Mn2FeAs2O8 in P21/c by PBE+U → calculated band gap on the k-point mesh, which may exceed the true gap (0 if below 0.1 eV) 1.89 eV
DyMnSi in Pnma by DFT (PBE) (remark: 4f levels left out) → calculated band gap on the k-point mesh, which may exceed the true gap (0 if below 0.1 eV) 0.00 eV
Sr2Mn3P4 in Ibam by DFT (PBE) → calculated band gap on the k-point mesh, which may exceed the true gap (0 if below 0.1 eV) 0.00 eV
TmFeNiSi3 in I4/mmm by DFT (PBE) (remark: 4f levels left out) → calculated band gap on the k-point mesh, which may exceed the true gap (0 if below 0.1 eV) 0.00 eV
K₂MnCrF₇ in Imma by r2SCAN meta-GGA → calculated band gap on the k-point mesh, which may exceed the true gap (0 if below 0.1 eV) 1.90 eV
Y₂Co₁₂Ge₇ in P6̄ by DFT (PBE) → calculated band gap on the k-point mesh, which may exceed the true gap (0 if below 0.1 eV) 0.00 eV
Li₃MnB₂O₆ in P2₁/c by PBE+U → calculated band gap on the k-point mesh, which may exceed the true gap (0 if below 0.1 eV) 1.46 eV
Ba₂CrSi₂O₈ in Pba2 by PBE+U → calculated band gap on the k-point mesh, which may exceed the true gap (0 if below 0.1 eV) 1.41 eV